## Ru2ScSr6O12 (space group C2/m), (110) surface plane, Sr termination above O and ScO
r2SCAN results
WF: 2.66 eV